Computed values

optB88-vdW run on K2O, 2D form finished: ionization potential (IP) = 1.4 eV